Calculated properties

When oxygen vacancy near the a-HfO₂/a-In₃GaZn₂O₈ interface (site in the amorphous In₃GaZn₂O₈ film, 1.7 Å off interface 1, bonds to 1 gallium, 2 indium and 1 zinc) is calculated with HSE06 (remark: one site in one model; a metastable level; the glass itself may hold the carrier; this method missed its lab check; includes rebonding), the vertical level above valence band of amorphous In3GaZn2O8 (charge +1 to 0) is 2.58 eV, the relaxation energy after the vertical transition (charge +1 to 0) is 1.15 eV, the vertical level above valence band of amorphous In3GaZn2O8 (charge 0 to +1) is 0.09 eV, the relaxation energy after the vertical transition (charge 0 to +1) is 1.34 eV and the mass-weighted displacement ΔQ between the charge states (+1/0) is 8.0 amu^½ Å.